First-principles data

| Compound | Symmetry | Functional | Atomic volume [Å³ per atom] |
|---|---|---|---|
| VW | P21/m | SCAN | 14.4 |